formula & functional & remark & lowest-barrier direction's hop activation energy [eV] \\
\hline
single Mo adatom on 1.5% biaxially tensile-strained Cu(111) & DFT (PBEsol) & not checked against measurements & 0.021 \\